DFT (PBEsol) predicts that S substituting for Ni at the coincidence interface of Si-terminated NiSi2(111) with O-terminated α-quartz SiO2(0001) (area per solute 0.88 nm², supercell with 7:4 surface cells, rotation angle 19.1°, in-plane strains in SiO2 of 2.4% and 2.4%) (remark: not checked against measurements; an idealized interface, with no sites tried inside the SiO2; the partner has distorted; may depend strongly on the coverage; the solute relaxes over 1 Å off that site) has a segregation energy from a substitutional site in bulk NiSi2 (negative if bound) (most stable site) of -4.00 eV. DFT (PBEsol) predicts that Ru substituting for Ni at the Σ5 (310)[001] symmetric tilt grain boundary in fluorite NiSi2 (one solute atom per 0.92 nm²) (remark: not checked against measurements) has a segregation energy from a substitutional site in bulk NiSi2 (negative if bound) (most stable site) of 0.05 eV. r2SCAN meta-GGA predicts that Si substituting for Ni at the coincidence interface of Si-terminated NiSi2(111) with N-terminated TiN(111) (antisite defect on the most open Ni site, 0.88 nm² of interface per antisite atom, 7:12 commensurate surface cells, in-plane rotation 10.9°, TiN strained -2.8% and -2.8%) (remark: not checked against measurements; an idealized interface, with no sites tried inside the TiN) has a segregation energy from a substitutional site in bulk NiSi2 (negative if bound) of -1.54 eV.